Simulation summary

zircon-type HfSiO4, silicon-on-hafnium antisite defect adjacent to a silicon-on-hafnium antisite defect (Si_Hf–Si_Hf), charge +3, C1 symmetry by r²SCAN (remark: further local modes may be missing) => ⟨d(Si–O)⟩ over 2 neighbours of the defect's second Si atom 1.599 Å, interatomic distance d_Si–O averaged over 3 O atoms adjacent to one member of the defect's Si pair 1.614 Å, total spin magnetic moment 3 μ_B
polar orthorhombic HfO2 in Pca21, silicon dopant on a hafnium site (Si_Hf), charge 0, C1 symmetry by r²SCAN => Si–O separation averaged over 2 neighbours of the defect's silicon atom (96-site supercell, single-k-point sampling) 1.752 Å, total spin magnetic moment 0 μ_B